Ta₂Mo₂O₁₁ (R3̄m) was studied in HSE06 hybrid DFT, where its calculated band gap equals 4.06 eV.
Within G0W0 with spin-orbit coupling, Pb₃ZnNb₂O₉ (PZN) (Cm) is found to have a calculated band gap of 3.74 eV.
Within r2SCAN meta-GGA, Pd₄GeSb (Pnma) is found to have a calculated band gap of 0.00 eV.
ScGaO₃ (P6₃cm) was studied in DD-RSH-CAM with spin-orbit coupling, where its calculated band gap equals 6.18 eV.
Y₂PdSb₂ (P6₃mc) was studied in r2SCAN meta-GGA, where its calculated band gap equals 0.00 eV.
Within DD-r2SCANH with spin-orbit coupling, Ti₃GeO₈ (I4̄2m) is found to have a calculated band gap of 4.36 eV.
Within HSE06 hybrid DFT, Tl₃PO₄ (thallium(I) orthophosphate) (P6₃) is found to have a calculated band gap of 3.24 eV.
Within HSE06 hybrid DFT, Cu₂MgIn₂S₅ (C222₁) is found to have a calculated band gap of 1.66 eV.
Within r2SCAN+rVV10, Ag2HgSnTe2Se2 (C2) is found to have a calculated band gap of 0.12 eV.
Within HSE06 hybrid DFT, Ag₂InAlSe₂S₂ (C2) is found to have a calculated band gap of 1.96 eV.
SrGa₂As₂ (P2/m) was studied in HSE06 hybrid DFT, where its calculated band gap equals 0.83 eV.
Within r2SCAN+rVV10, NaPd2In3 (P6/mmm) is found to have a calculated band gap of 0.00 eV.
Sr3Cu2O4Cl2 (I4/mmm) was studied in r2SCANh, where its calculated band gap equals 1.77 eV.
TaNbO₅ (Pnma) was studied in DD-r2SCANH with spin-orbit coupling, where its calculated band gap equals 4.99 eV.
Ga₂SiTe (P4̄m2) was studied in DD-r2SCANH with spin-orbit coupling, where its calculated band gap equals 0.72 eV.
Sc₄In₂O₉ (P3̄c1) was studied in HSE06 hybrid DFT, where its calculated band gap equals 5.43 eV.
ilmenite-type sodium bismuthate(V) was studied in HSE06 hybrid DFT, where its calculated band gap equals 2.65 eV. Measurements on it find a band gap of 2.53 eV.
In8Se (I4/mmm) was studied in HSE06 hybrid DFT, where its calculated band gap equals 0.00 eV.
SiTe (silicon monotelluride) (R3m) was studied in HSE06 hybrid DFT, where its calculated band gap equals 0.18 eV. Experimentally, SiTe (amorphous) has an optical gap of 1.24 eV (mobility edge to mobility edge transition, pump-probe reflectivity).
Within r2SCAN meta-GGA, ordered Hf₀.₁₂₅Ti₀.₈₇₅N (Fm3̄m) is found to have a calculated band gap of 0.00 eV.
Cu₃TaTe₃S (R3m) was studied in HSEsol, where its calculated band gap equals 1.69 eV.
ZnV4(PO4)6 (P-1) was studied in r2SCAN+U, where its calculated band gap equals 1.14 eV.
Within r2SCAN meta-GGA, Cd2SnGeAs4 (I-4) is found to have a calculated band gap of 0.00 eV.
Within HSE06 hybrid DFT, RaTa₂O₆ (Cmcm) is found to have a calculated band gap of 4.46 eV.
Within HSEsol, Rb₂Sb₄S₇ (P2₁/c) is found to have a calculated band gap of 1.80 eV.
Within HSE06 hybrid DFT, zircon-type ScAsO4 (I41/amd) is found to have a calculated band gap of 6.09 eV.
Within r2SCAN meta-GGA, Ti4CrGe3 (P-31m) is found to have a calculated band gap of 0.00 eV.
Within HSE06 hybrid DFT, Zr15VO32 (P1) is found to have a calculated band gap of 3.33 eV.
AuCN (P6mm) was studied in HSE06 hybrid DFT, where its calculated band gap equals 1.84 eV.
CdAlSbS (R3m) was studied in DD-RSH-CAM with spin-orbit coupling, where its calculated band gap equals 1.04 eV.
Within r2SCAN meta-GGA, LiZn3Ga (P21/m) is found to have a calculated band gap of 0.00 eV.
ordered Mg₀.₅Cd₀.₅Se (Pmn2₁) was studied in HSE06 hybrid DFT, where its calculated band gap equals 2.38 eV.